gaseous ClO3, name: chlorine trioxide; PBE0-D3(BJ)//ωB97X-D3(BJ) (remark: this method's mean absolute error is over its lab check's limit); adiabatic electron affinity 3.89 eV
gaseous InMe3(NMe3), name: trimethyl(trimethylamine)indium; PBE0-D3(BJ)//ωB97X-D3(BJ) (remark: not checked against measurements; the ion is at best metastable; a dipole-bound anion wouldn't show in this basis); EA_ad (anion is a loosely bound fragment complex) -0.37 eV
gaseous VI, name: vanadium monoiodide; r²SCAN-D4//ωB97X-D3(BJ) (remark: not checked against measurements; a ground state's spin is unsure); adiabatic electron affinity 0.99 eV
gaseous Fe(CO)2, name: dicarbonyliron; PBE0-D3(BJ)//ωB97X-D3(BJ) (remark: not checked against measurements; the double hybrid and the other functionals disagree; a ground state's spin is unsure); adiabatic electron affinity 1.03 eV; vertical detachment energy (VDE) of the anion 1.14 eV
gaseous Si(CF3), name: (trifluoromethyl)silicon; ωB97M-V//ωB97X-D3(BJ); adiabatic electron affinity 1.76 eV
gaseous AuI, name: gold monoiodide; PBE0-D3(BJ)//ωB97X-D3(BJ) (remark: not checked against measurements); adiabatic electron affinity 2.08 eV
gaseous CF3Br, name: bromotrifluoromethane; r²SCAN-D4//ωB97X-D3(BJ) (remark: not checked against measurements); adiabatic electron affinity 1.00 eV; vertical detachment energy (VDE) of the anion 2.95 eV
gaseous Si(nPr)Cl, name: chloro(propyl)silicon; B2GP-PLYP-D3(BJ)//ωB97X-D3(BJ); adiabatic electron affinity 0.91 eV
gaseous Se(NMe2)2, name: bis(dimethylamido)selenium; CCSD(T)//ωB97X-D3(BJ) (remark: not checked against measurements; the ion is at best metastable); adiabatic electron affinity -0.01 eV; vertical detachment energy (VDE) of the anion 1.29 eV
gaseous Ru(cod), name: (1,5-cyclooctadiene)ruthenium; r²SCAN-D4//ωB97X-D3(BJ) (remark: not checked against measurements; more diffuse functions might bind the anion more); adiabatic electron affinity 0.18 eV; vertical detachment energy (VDE) of the anion 0.18 eV
gaseous Mg(vinyl), name: vinylmagnesium; ωB97M-V//ωB97X-D3(BJ) (remark: not checked against measurements); adiabatic electron affinity 1.01 eV
gaseous MoO(Me-amd), name: (N,N'-dimethylacetamidinato)oxomolybdenum; ωB97M-V//ωB97X-D3(BJ) (remark: not checked against measurements; a ground state's spin is unsure); adiabatic electron affinity 0.33 eV; vertical detachment energy (VDE) of the anion 0.39 eV
gaseous Ta(O)H(OiPr), name: hydrido(isopropoxo)oxotantalum; ωB97M-V//ωB97X-D3(BJ) (remark: not checked against measurements); adiabatic electron affinity 1.04 eV
gaseous Ni(CO)3(NMe3), name: tricarbonyl(trimethylamine)nickel; B2GP-PLYP-D3(BJ)//ωB97X-D3(BJ) (remark: not checked against measurements; spin-contaminated); EA_ad (anion is a loosely bound fragment complex) -0.20 eV; negative-ion vertical detachment energy (ion made up of loosely held fragments) 1.04 eV
gaseous SiMePh, name: methyl(phenyl)silicon; ωB97M-V//ωB97X-D3(BJ) (remark: not checked against measurements); adiabatic electron affinity 0.77 eV
gaseous SiHMe, name: hydrido(methyl)silicon; ωB97M-V//ωB97X-D3(BJ); adiabatic electron affinity 0.60 eV
gaseous WF4(OSiMe3), name: tetrafluoro(trimethylsiloxo)tungsten; ωB97M-V//ωB97X-D3(BJ) (remark: not checked against measurements; a ground state's spin is unsure); adiabatic electron affinity 1.81 eV
gaseous HfMe(NMe2), name: (dimethylamido)(methyl)hafnium; PBE0-D3(BJ)//ωB97X-D3(BJ) (remark: not checked against measurements; the spin-orbit correction may lower a closed shell slightly too much; more diffuse functions might bind the anion more); adiabatic electron affinity 0.27 eV
gaseous ZrCl2Br, name: bromodichlorozirconium; r²SCAN-D4//ωB97X-D3(BJ) (remark: not checked against measurements; a ground state's spin is unsure); adiabatic electron affinity 1.34 eV; vertical detachment energy (VDE) of the anion 1.43 eV
gaseous IrMeCl, name: chloro(methyl)iridium; CCSD(T)//ωB97X-D3(BJ) (remark: not checked against measurements; includes a large, rough spin-orbit shift; a ground state's spin is unsure); adiabatic EA with rearrangement of the anion 2.72 eV
gaseous Ta(NEt)I2, name: (ethylimido)diiodotantalum; ωB97M-V//ωB97X-D3(BJ) (remark: not checked against measurements; a ground state's spin is unsure); adiabatic electron affinity 1.61 eV
gaseous CrCl, name: chromium monochloride; B2GP-PLYP-D3(BJ)//ωB97X-D3(BJ) (remark: not checked against measurements; a ground state's spin is unsure); adiabatic electron affinity 1.06 eV; vertical detachment energy (VDE) of the anion 1.23 eV
gaseous SiCpF3, name: (cyclopentadienyl)trifluorosilane; B2GP-PLYP-D3(BJ)//ωB97X-D3(BJ) (remark: not checked against measurements; the ion is at best metastable); adiabatic electron affinity -0.32 eV; vertical detachment energy (VDE) of the anion 2.08 eV
gaseous RuCl3(NH2), name: amidotrichlororuthenium; ωB97M-V//ωB97X-D3(BJ) (remark: not checked against measurements; a ground state's spin is unsure); adiabatic electron affinity 3.43 eV; vertical detachment energy (VDE) of the anion 4.19 eV